cubic zirconium nitride (ZrN) in Fm-3m, stretched along [211], otherwise unconstrained by DFT (r2SCAN) → interatomic distance of the most elongated Zr-N neighbor pair at 12.5% strain in tension 2.476 Å, interatomic distance of the most elongated Zr-N neighbor pair at 15% strain in tension 2.530 Å, interatomic distance of the most elongated Zr-N neighbor pair at 16% strain in tension 2.555 Å, interatomic distance of the most elongated Zr-N neighbor pair at 17.5% strain in tension 2.592 Å, interatomic distance of the most elongated Zr-N neighbor pair at 20% strain in tension 2.661 Å